First-principles data

We ran r2SCAN+rVV10 on the band of the O-H stretch of weakly hydrogen-bonded OH bonded to Si (the lower in wavenumber of 2 such; 2 modes per cell) at the reacting site before the step O-H* + HfCp2Me2 → O-Hf(C5H5)2Me* + CH4 on OH-terminated α-cristobalite SiO2(101) with 4.9 single Si-OH groups per nm² (1.6 nm² surface cell) and found that its ⟨d⟩ of the stretching bonds is 0.968 Å, its longitudinal Cartesian force constant between the bonded atoms is 47.1 eV/Å² and its HB length (H...O) is 2.30 Å.
When the band of the Ti-O stretch of OH bonded to Ga and Ti (mixed with the Ga-O stretch of O bonded to Ga and Ti; one mode per cell) at the reacting site after the step O-H* + TiCl4 → O-TiCl3* + HCl on a-InGaZnO4 (6.9 OH/nm²) (1.2 nm² surface cell) is calculated with r2SCAN+rVV10 (remark: one small patch, and a learned potential made the glass; the product may have lower forms), the ⟨d⟩ of the stretching bonds is 2.027 Å, the longitudinal Cartesian force constant between the bonded atoms is 6.7 eV/Å² and the portion of the band attributable to the stated motion is 34 %.
We ran DFT (PBEsol) on the band of the Hf-Cl stretch of Cl bonded to Hf (one mode per cell) at the reacting site after the step O-H* + O-HfCl3* → (O)2HfCl2* + HCl (earlier: HfCl4 binds at O-H and loses Cl as HCl; one surface proton had also moved) on hydroxylated monoclinic HfO2(001), with 7.6 bridging OH per nm² (1.1 nm² cell) (remark: the product may have lower forms) and found that its ⟨d⟩ of the stretching bonds is 2.353 Å.
We ran rev-vdW-DF2 on the band of the C-C stretch of CH2 bonded to C and Ru (mixed with the C-C stretch of CH3 bonded to C; one mode per cell) at the reacting site after the step Ru(dmbd)(CO)3 → Ru(dmbd)(CO)2* + CO* (dmbd = 2,3-dimethylbutadiene) on bare Al(111) (1.1 nm² cell) (remark: the product may have lower forms) and found that its ⟨d⟩ of the stretching bonds is 1.436 Å.
We ran r2SCAN+rVV10 on the band of the C-H stretch of CH bonded to two C and Co (the lower in wavenumber of 2 such; 2 modes per cell) at the reacting site after the step CoCp(CO)2 → Co(C5H5)(CO)* + CO* on Mo(110) (clean) (1.1 nm² surface cell) (remark: the product may have lower forms) and found that its ⟨d⟩ of the stretching bonds is 1.085 Å and its longitudinal Cartesian force constant between the bonded atoms is 32.6 eV/Å².
We ran DFT (PBEsol) on the band of the O-H stretch of OH bonded to Al (one mode per cell) on AlN(0001) with three OH and one H2O per four surface Al atoms (one adsorbate on each) (1.0 nm² surface cell) (remark: the slab has an unscreened polarization field) and found that its ⟨d⟩ of the stretching bonds is 0.973 Å.
We ran r2SCAN+rVV10 on the band of the antisymmetric C-H stretch of CH3 bonded to N (the lower in wavenumber of 2 such; 4 modes per cell) at the reacting site before the step N-Hf(NH2)(NMe2)2* + NH3 → N-Hf(NH2)2(NMe2)* + HNMe2 (earlier: Hf(NMe2)4 binds at N-H and loses NMe2 as HNMe2, then NH3 replaces the grafted group's NMe2 with NH2, releasing HNMe2) on β-Si3N4(0001) with 6.0 NH2/nm² and 6.0 NH/nm² (1.5 nm² surface cell) and found that its ⟨d⟩ of the stretching bonds is 1.104 Å and its longitudinal Cartesian force constant between the bonded atoms is 26.5 eV/Å².
When the band of the antisymmetric Al-C stretch of CH3 bonded to Al (one mode per cell) at the reacting site after the step Si-H* + AlMe3 → Si-AlMe2* + CH4 on H-terminated Si(100)-(2×1) (one H per dimer atom) (1.2 nm² surface cell) is calculated with rev-vdW-DF2 (remark: the product may have lower forms), the ⟨d⟩ of the stretching bonds is 1.964 Å.
When the band of the symmetric Mo-F stretch of F bonded to Mo (one mode per cell) at the reacting site after the step O-H* + O-MoF5* → (O)2MoF4* + HF (earlier: MoF6 binds at O-H and loses F as HF) on hydroxylated α-Al2O3(0001), with 15.3 bridging OH per nm² (1.4 nm² cell) is calculated with rev-vdW-DF2 (remark: the product may have lower forms), the ⟨d⟩ of the stretching bonds is 1.899 Å.
We ran rev-vdW-DF2 on the band of the O-H stretch of weakly hydrogen-bonded OH bonded to Si (one mode per cell) on NH2/OH/NH-terminated amorphous Si2N2O (1.7, 3.4 and 3.4 groups/nm², respectively) (1.2 nm² surface cell) (remark: one small patch, and a learned potential made the glass) and found that its ⟨d⟩ of the stretching bonds is 0.978 Å.
When the band of the antisymmetric B-H stretch of BH2 bonded to two Ge (one mode per cell) at the reacting site after the step B2H6(g) → BH3* + BH3(g) (at two bonded surface atoms (bare Ge and bare Ge)) on otherwise hydrogen-terminated Ge(110) surface (1.4 nm² surface cell) is calculated with DFT (PBEsol) (remark: the product may have lower forms), the ⟨d⟩ of the stretching bonds is 1.206 Å.
We ran DFT (PBEsol) on the band of the C-C stretch of CH bonded to two C and Pt (mixed with the bend of CH bonded to two C and Pt; C-C stretch of CH3 bonded to C; the 3rd highest in wavenumber of 3 such; one mode per cell) at the reacting site after the step Pt(MeCp)Me3 → Pt(MeCp)Me2* + Me* on Ru(0001), with a quarter layer of O in hcp hollows (2×2) (1.0 nm² cell) (remark: the product may have lower forms) and found that its ⟨d⟩ of the stretching bonds is 1.427 Å.
We ran r2SCAN+rVV10 on the band of the antisymmetric N-C stretch of CH3 bonded to N (mixed with the rock of CH3 bonded to N; the 2nd highest in wavenumber of 3 such; one mode per cell) at the reacting site after the step Ti(NMe2)4 → Ti(NMe2)3* + NMe2* on Ir(111) (clean) (1.0 nm² surface cell) (remark: the product may have lower forms) and found that its ⟨d⟩ of the stretching bonds is 1.468 Å, its longitudinal Cartesian force constant between the bonded atoms is 17.5 eV/Å² and its portion of the band attributable to the stated motion is 47 %.
When the band of the symmetric Rh-O stretch of OH bonded to three Rh (one mode per cell) at the reacting site after the step H2O → OH* + H* (H2O dissociates at a bond to H) on Rh(111) (clean) (1.0 nm² surface cell) is calculated with r2SCAN+rVV10 (remark: the product may have lower forms), the ⟨d⟩ of the stretching bonds is 2.137 Å and the longitudinal Cartesian force constant between the bonded atoms is 4.8 eV/Å².
When the band of the O-H stretch of OH bonded to two Zr (3 modes per cell) at the reacting site before the step O-H* + MoO2Cl2 → O-MoO2Cl* + HCl on hydroxylated monoclinic ZrO2(001) (bridging OH density 7.5 nm⁻²) (1.1 nm² surface cell) is calculated with rev-vdW-DF2, the ⟨d⟩ of the stretching bonds is 0.972 Å.